Simulation summary

When Ac2SeSCl2 in P-4m2 is calculated with HSE06 (remark: doubtful: it includes the strain energy of another functional's geometry), the enthalpy of mixing ΔH_mix from the F-43m end members AcSCl and AcSeCl is 3.259 meV atom⁻¹.